First-principles data

ferroelectric Pca2_1 Hf0.5Zr0.5O2(001) film sandwiched between W(110) electrodes under short-circuit conditions, t = 8 cation layers, ordered alloy, ε_xx = ε_yy = +2%, bcc W strained to film, monodomain, abrupt interfaces, P = 0 for cubic fluorite
functional: LDA on r²SCAN+rVV10 geometries
remark: the same calculation in HSE06 missed its lab check
Schottky barrier for electrons Φ_Bn (P toward the contact): 1.72 eV